Simulation summary

Compound	Space group	System	Method	DOS within ~0.2 eV of E_F [states/eV per atom]
AgInSe2	P4/nmm	-	PBEsol	0.287
GaMoSi(0001)	P3212	13.2 Å thick film	PBE	0.652
AlCu	P-6m2	(11-20) surface, 7.0 Å film	PBEsol	0.312
NZr(10-10)	P63/mmc	10.9 Å thick film	LDA	0.396